Calculated properties

r²SCAN gives an O atom (bonded to 1 Ga and 3 Zn; 3.26 Å from the defect) at an O vacancy holding one H (charge -1; as H on metal; the missing O was bonded to 2 In and 1 Zn; nearest metals Zn at 1.4 Å, Ga at 1.5 Å, In at 2.4 Å, Zn at 2.9 Å and Zn at 3.5 Å) in amorphous InGaZnO4 (cooled at 3 K/ps) (remark: such values missed their lab check; a learned potential made the glass; metals trap two of the electrons, and in HSE06 such forms are almost never as stable as charge +1; the sign means little, as η is near 1) a NQCC C_Q for ¹⁷O of -2.50 MHz and an electric field gradient asymmetry parameter of 0.90. LAK on r²SCAN geometries predicts that an O atom (bonded to 3 In; 3.43 Å from the defect) at an O vacancy holding two H (charge 0; as two H on metals; the missing O was bonded to 2 In and 2 Zn; nearest metals Zn at 2.0 Å, In at 2.1 Å, In at 2.2 Å, Zn at 2.5 Å and Zn at 3.4 Å) in amorphous In-Ga-Zn-O (In:Ga:Zn = 2:1:1) (remark: such values missed their lab check; a learned potential made the glass) has a NQCC C_Q for ¹⁷O of 4.00 MHz.